Calculated properties

short-circuited Pt(111)/wurtzite Al$_{0.67}$Sc$_{0.33}$N(0001)/Pt(111) capacitor, 8 cation planes thick, ordered alloy with zigzag chains of the rarer cation, fcc Pt strained to fit the film, abrupt single-domain model, polarized from bottom to top, with one added H atom in the layer of cation plane 4 from the bottom, one per 55 Å², neutral cell by PBEsol on r2SCAN+rVV10 geometries (remark: not checked against measurements) -> formation energy of the added H (relative to H2 at 0 K, uncorrected) 0.44 eV